proton bound to O at the head-to-tail 90° domain wall on (101) in tetragonal PbTiO3, charge state +1, defect at fractional coordinates (0, 0.5, 0.5) of the nonpolar parent cell, one defect per 89 Å² of domain wall / r2SCAN on r2SCAN+rVV10 geometries (remark: not checked against measurements; the periodic cell distorts the wall's potential step; uncorrected for its images' field, which can attract the wall; a lower bound) / overall activation energy for the domain wall to cross the defect, easier direction 0.132 eV / overall DW propagation barrier across the defect site (harder direction) 0.163 eV